crystal  space group  case  theory  remark  result
Ni$_{12}$Pt$_{3}$Fe  I4/mmm, tetragonal  neutral platinum-site vacancy ($\mathrm{V_{Pt}}$) (site 1 of 2), 32-atom host supercell  r2SCAN  -  density of states N(E) averaged over approximately E$_{F}$ ± 0.4 eV 1.042 states/eV per atom; spin polarization near the Fermi level -69.45 %; cell spin magnetic moment 26.9 μ_B; highest spin magnetic moment among all atomic sites 3.219 μ_B
Zr2Ta2MoC5  C2/m  neutral C vacancy (next to 6 Ta), 30-atom cell  HSE06  -  density of states N(E) averaged over approximately E$_{F}$ ± 0.4 eV 0.233 states/eV per atom
enargite-type Cu$_{3}$SbS$_{4}$  -  germanium substitutional on copper ($\mathrm{Ge_{Cu}}$) (site 2 of 2), 1/12 substitution  HSE06  -  density of states N(E) averaged over approximately E$_{F}$ ± 0.4 eV 0.219 states/eV per atom
NbVMo3  C2/c  Ti substituting for Mo (next to 7 Mo, 6 Nb and 1 V), 1 in 18  r2SCAN  -  density of states N(E) averaged over approximately E$_{F}$ ± 0.4 eV 0.698 states/eV per atom
Cu$_{2}$Ni$_{7}$La$_{3}$  C2/m, monoclinic  cobalt substitutional on nickel ($\mathrm{Co_{Ni}}$) (6-fold site), 1/21 substitution  PBEsol  -  density of states N(E) averaged over approximately E$_{F}$ ± 0.4 eV 0.687 states/eV per atom
Al$_{3}$Ni$_{2}$Co  P4/mmm, tetragonal  neutral nickel-site vacancy ($\mathrm{V_{Ni}}$) (site 1 of 3), 48-atom host supercell  r2SCAN  -  density of states N(E) averaged over approximately E$_{F}$ ± 0.4 eV 0.416 states/eV per atom; spin polarization near the Fermi level 9.13 %; highest spin magnetic moment among all atomic sites 0.751 μ_B
Cu$_{2}$Zr$_{2}$P$_{3}$  P$\bar{1}$, triclinic  neutral phosphorus on the copper site ($\mathrm{P_{Cu}}$) (4-fold site), 28-atom host supercell  HSE06  -  density of states N(E) averaged over approximately E$_{F}$ ± 0.4 eV 0.255 states/eV per atom
AlZr$_{4}$Ge$_{7}$  C2, monoclinic  neutral germanium-site vacancy ($\mathrm{V_{Ge}}$) (site 1 of 5), 48-atom host supercell  PBEsol  doubtful: it relaxed to a cell whose proportions differ from the given one's by over 8%  density of states N(E) averaged over approximately E$_{F}$ ± 0.4 eV 0.302 states/eV per atom